DFT results

* TiClI3 [P63mc], at 3 GPa: HSE06+D3 ΔV/V_0 -24.02 %
* rhombohedral strontium zinc oxide [#166], 6 GPa: HSE06 hybrid DFT ΔV/V_0 -8.385 %
* HfTiSnO6 [P312], at 4.5 GPa: r2SCAN meta-GGA ΔV/V_0 -2.028 %
* ZnSiN2 [R3m], at 5 GPa: r2SCAN meta-GGA ΔV/V_0 -2.490 %
* tetragonal ordered Mg0.5Zn0.5Se [#115], 4 GPa: r2SCAN meta-GGA ΔV/V_0 -5.848 %
* CuAu-ordered GaAlN2 [P-4m2], at 4 GPa: DFT (PBEsol) ΔV/V_0 -1.949 %
* trigonal Cd4 Mg2 S3 Se3 [#156], 1.5 GPa: r2SCAN meta-GGA ΔV/V_0 -2.549 %
* trigonal aluminum tungsten oxide (Al2WO6) [#162], 7.5 GPa: r2SCAN meta-GGA ΔV/V_0 -2.599 %
* Mg2SnSiN4 [I-42m], at 10 GPa: r2SCAN meta-GGA ΔV/V_0 -5.247 %
* tetragonal cerium iron germanide (CeFeGe3) [#107], 5 GPa: r2SCAN meta-GGA ΔV/V_0 -4.117 %
* trigonal Al2 Mg2 S3 Te2 [#164], 4.5 GPa: HSE06+D3 ΔV/V_0 -9.284 %
* trigonal ordered Hf0.75Ti0.25P [#156], 7.5 GPa: r2SCAN meta-GGA ΔV/V_0 -4.529 %
* tetragonal ordered In0.4Al0.6P0.2As0.8 [#119], 2 GPa: r2SCAN meta-GGA ΔV/V_0 -2.630 %
* rhombohedral As6 In7 P1 [#160], 4 GPa: r2SCAN meta-GGA ΔV/V_0 -5.739 %
* smithsonite (zinc carbonate), 1.5 GPa: r2SCAN meta-GGA ΔV/V_0 -1.116 %
* rhombohedral intermetallic GaAuBi2 [#160], 6 GPa: r2SCAN meta-GGA ΔV/V_0 -11.07 %
* tetragonal intermetallic CrRh4CuGa2 [#123], 2.5 GPa: r2SCAN meta-GGA ΔV/V_0 -1.134 %
* tetragonal magnesium zinc oxide (MgZn2O3) [#119], 15 GPa: r2SCAN meta-GGA ΔV/V_0 -8.393 %
* InAlP2 [P3m1], at 1 GPa: r2SCAN meta-GGA ΔV/V_0 -1.230 %
* Sc6O [P-31m], at 1.5 GPa: r2SCAN meta-GGA ΔV/V_0 -2.014 %
* C40 tantalum digermanide, 15 GPa: r2SCAN meta-GGA ΔV/V_0 -7.485 %
* rocksaline MgMoN2, 3 GPa: r2SCAN meta-GGA ΔV/V_0 -1.093 %
* Hf3ZrSe8 [P-3m1], at 1 GPa: r²SCAN+rVV10 ΔV/V_0 -2.929 %
* tetragonal intermetallic ZrVAg [#129], 2.5 GPa: r2SCAN meta-GGA ΔV/V_0 -2.037 %